DFT results

Within PBEsol+SOC, Co<sub>9</sub>TiTa<sub>2</sub> [P-3m1] (remark: doubtful: it includes the strain energy of another functional's geometry) is found to have a ΔH<sub>mix</sub> relative to TiCo<sub>3</sub> (Pm-3m) and TaCo<sub>3</sub> (Pm-3m) of -6.024 meV atom⁻¹.